Simulation summary

| crystal | case | theory | remark | O K-edge NEXAFS onset shift referenced to the same atom without the defect [eV] | centre-of-gravity shift of the O K-edge absorption spectrum with respect to the same atom in the defect-free cell [eV] |
|---|---|---|---|---|---|
| am-InGaZnO$_{4}$ | O atom (neighbours Ga at 1.89 Å (which has 4 O), Ga at 1.91 Å (4 O), Zn at 2.08 Å (4 O), Zn at 2.14 Å (4 O); 2.8 Å from the defect) at an O vacancy (charge 0; the missing O was bonded to 2 Ga and 1 Zn; nearest metals Ga at 1.3 Å, Zn at 1.9 Å, Ga at 2.5 Å, Ga at 3.1 Å and Zn at 3.4 Å) | r²SCAN with half a core hole | such values missed their lab check; a learned potential made the glass | 0.00 | -0.21 |